First-principles data

compound  space group  case  method  workfunction [eV]  experiment
RhHfGe  No. 62  (112) surface plane  DFT-r2SCAN  4.46  -
Y6As5Te  No. 12  (10-1) surface plane  r2SCAN+rVV10  3.47  -
BiSn3Pr2  No. 65  (131) surface plane  DFT-r2SCAN  3.86  -
ZnPtSr  No. 63  (112) surface plane  DFT-r2SCAN  2.81  -
Zn3Pt2Sr3  No. 63  (041) surface plane  DFT-r2SCAN  2.55  -
Be  No. 194  (20-21) surface plane  DFT-r2SCAN  4.79  Be (hcp, P63/mmc): work function 4.98 eV
CuAsTe  No. 62  (011) surface plane  DFT-PBEsol  4.88  -
Sc3InS  Pnma  (102) surface  r2SCAN+rVV10  3.72  -
Nb2Ta5  No. 139  (110) surface plane  DFT-r2SCAN  4.78  -
Pr2MgSi2  P4/mbm  (110) surface  DFT-r2SCAN  3.15  -
ZrWMo  Imma  (031) surface  DFT-r2SCAN  3.76  -
CuSc3O  No. 63  (110) surface plane  DFT-r2SCAN  3.07  -
Zn5Pt6Mn  No. 65  (111) surface plane  DFT-r2SCAN  4.78  -
Al9Fe2Ba  No. 191  (11-20) surface plane  DFT-r2SCAN  3.90  -
V3SiN  Cmcm  (130) surface  DFT-r2SCAN  4.25  -
AuTi3N  No. 221  (210) surface plane  DFT-PBEsol  3.66  -